Computed values

K5In4I9 (I4/mmm, #139) by r2SCAN+rVV10 → ρ_calc 3.95 g/cc, decomposition energy ΔEd (compound minus competing phases) 28 meV atom⁻¹, E_coh 2.72 eV per atom
Cr2B (I4/mcm, #140) by r²SCAN → ρ_calc 6.88 g/cc, decomposition energy ΔEd (compound minus competing phases) 63 meV atom⁻¹, E_coh 4.59 eV per atom, density of states at the Fermi energy 0.71 per eV per atom [experiment: density 6.53 g/cm³ (tetragonal)]
Rb4NaVWO4F8 (Cm, #8) by r2SCAN+rVV10 → ρ_calc 4.40 g/cc, decomposition energy ΔEd (compound minus competing phases) 43 meV atom⁻¹, E_coh 4.82 eV per atom
DySCl (Pmmn, #59) by r2SCAN+rVV10 → ρ_calc 4.84 g/cc, decomposition energy ΔEd (compound minus competing phases) 20 meV atom⁻¹
Zn2AsBr (I-42d, #122) by r2SCAN+rVV10 → ρ_calc 4.85 g/cc, decomposition energy ΔEd (compound minus competing phases) 17 meV atom⁻¹, E_coh 2.46 eV per atom
cubic SrTiO3 by r²SCAN → ρ_calc 5.11 g/cc, decomposition energy ΔEd (compound minus competing phases) -46 meV atom⁻¹, E_coh 6.44 eV per atom [experiment: density 5.11 g/cm³ (cubic)]
CuMoSBr (P63/m, #176) by r²SCAN → ρ_calc 4.75 g/cc, E_coh 3.95 eV per atom, density of states at the Fermi energy 0.444 per eV per atom
Sc2CuAs (Pmmn, #59) by r²SCAN → ρ_calc 4.88 g/cc, E_coh 4.57 eV per atom, density of states at the Fermi energy 0.721 per eV per atom
Tl2SrO2 (P63mc, #186) by rev-vdW-DF2 → ρ_calc 8.33 g/cc, decomposition energy ΔEd (compound minus competing phases) -41 meV atom⁻¹
BiNb2SbO8 (P21, #4) by r²SCAN → ρ_calc 6.46 g/cc, decomposition energy ΔEd (compound minus competing phases) -5 meV atom⁻¹, E_coh 5.68 eV per atom
InAs5O9 (P-3, #147) by r2SCAN+rVV10 → ρ_calc 3.98 g/cc, decomposition energy ΔEd (compound minus competing phases) 116 meV atom⁻¹, E_coh 4.19 eV per atom
Pb2HfO6 (P42/mnm, #136) by r2SCAN+rVV10 → ρ_calc 9.46 g/cc, decomposition energy ΔEd (compound minus competing phases) 44 meV atom⁻¹, E_coh 5.26 eV per atom